{"formula": "MgZnO2", "sg": "P3m1", "case": "(11-20) surface, 6.5 Å film", "xc": "PBEsol", "surface formation energy [J/m2]": 1.23}
{"formula": "PdNiSi2(100) slab", "sg": "P21, monoclinic", "case": "9.0-Å-thick slab", "xc": "PET-OMat-S (machine-learned potential)", "surface formation energy [J/m2]": 0.81}
{"formula": "ordered Sn0.25Si0.75", "sg": "Cm, monoclinic", "case": "Al incorporated on the Sn sublattice (Al_{Sn}) (site 1 of 3), x_Al = 11.1%", "xc": "PBEsol", "electronic density of states near the Fermi level (within about 0.4 eV) [states/eV per atom]": 0.100}
{"formula": "CaPbTe2(11-20) slab", "sg": "R-3m, rhombohedral", "case": "4.5-Å-thick slab", "xc": "PBE0@PBE", "calculated band-gap energy [eV]": 3.51}
{"formula": "AlIn5WO12", "sg": "P1, triclinic", "xc": "HSE06@PBE", "calculated band-gap energy [eV]": 3.57}
{"formula": "antifluorite Na2S(111) slab", "case": "11.3-Å-thick slab", "xc": "HSE03", "calculated min. direct gap [eV]": 3.118}
{"formula": "Y2GaInN4", "sg": "R-3m, rhombohedral", "xc": "HSEsol", "calculated band-gap energy [eV]": 2.73}
{"formula": "Sc4CdPb", "sg": "P-6m2", "case": "(11-20) surface, 7.5 Å film", "xc": "PBE", "vacuum work function [eV]": 3.12}
{"formula": "TaTi3C4", "sg": "C2/m, monoclinic", "xc": "PBEsol", "electronic density of states near the Fermi level (within about 0.4 eV) [states/eV per atom]": 0.229}
{"formula": "NaCu2", "sg": "Fd-3m, cubic", "case": "La incorporated on the Na sublattice (La_{Na}), 1 of 8 replaced", "xc": "MACE-MPA-0 (machine-learned potential)", "substitution energy [eV]": -0.64}
{"formula": "Zr5Al2C3", "sg": "R-3m, rhombohedral", "xc": "SCAN", "electronic density of states near the Fermi level (within about 0.4 eV) [states/eV per atom]": 0.298}
{"formula": "L10 PdPt", "xc": "TPSS", "remark": "doubtful", "electronic density of states near the Fermi level (within about 0.4 eV) [states/eV per atom]": 1.513}
{"formula": "MgSiO3", "sg": "C2/m", "case": "neutral O vacancy (next to 1 Mg and 2 Si), 30-atom cell, from the pure elements", "xc": "PBE", "remark": "doubtful: it includes the strain energy of another functional's geometry", "formation energy [eV]": 6.41}
{"formula": "HfSeTe", "sg": "P3m1, trigonal", "xc": "PBE+D3(BJ)", "volume per atom [Å^3/atom]": 26.4}
{"formula": "wurtzite AlP", "sg": "P63mc", "xc": "r²SCAN", "volume per atom [Å^3/atom]": 20.6}
{"formula": "La2TaNbO8", "sg": "P2, monoclinic", "xc": "MACE-MPA-0 (machine-learned potential)", "volume per atom [Å^3/atom]": 14.1}